We ran PBE0-D3(BJ) on r²SCAN+rVV10 geometries on amorphous Hf2Si2O5N2 (over 5 cells of 110 atoms) (remark: a learned potential made the glass) and found that its calculated Γ-point bandgap (median, with band-tail states) is 5.04 eV.